PBEsol on r²SCAN+rVV10 geometries predicts that an isolated slab with 8 metal-atom layers built from bulk P42/nmc ZrO2 in the (112) orientation (indexed with a = 3.6 Å, b = 3.6 Å, c = 5.2 Å, clean slab biaxially strained by +1.5%) (remark: not checked against measurements; it may have no barrier to the lower form; only metastable) has a surface energy (mean of both faces, relative to the equally strained crystal) of 1.57 J/m², an energy relative to the bulk monoclinic (P21/c) phase without strain of 563.1 meV per cation and a magnitude of the difference between its faces' vacuum levels of 0.00 eV.
LDA on r²SCAN+rVV10 geometries gives a free-standing HfO2 slab (parent phase: polar orthorhombic Pca21, orientation: (101), cation layers: 8) (polar axis along c, under -3% biaxial strain, 1 OH⁻ adsorbed on the positive surface and 1 H⁺ on the negative surface per 34 Å² cell) (remark: not checked against measurements) a surface energy (mean of both faces, relative to the equally strained crystal and free H2O at 0 K) of 1.29 J/m², an energy relative to the bulk monoclinic (P21/c) phase without strain and free H2O at 0 K of 436.1 meV per cation and an energy of the equally strained crystal that it was cut from relative to the bulk monoclinic (P21/c) phase without strain of 91.5 meV per cation.
r²SCAN+rVV10 gives a free-standing Hf0.5Zr0.5O2 slab (parent phase: polar orthorhombic Pca21, orientation: (011), cation layers: 12) (P along c, Hf and Zr ordered on alternate planes, 1×2 in-plane supercell, transfer of 1 O²⁻ per 75 Å² from the negative side to the positive side) (remark: not checked against measurements) a surface energy (mean of both faces) of 1.89 J/m², an energy relative to the bulk monoclinic (P21/c) phase of 406.5 meV per cation, an energy of the crystal that it was cut from relative to the bulk monoclinic (P21/c) phase of 38.7 meV per cation and a vacuum level at the polarization's positive face minus that at its negative face of -0.01 eV.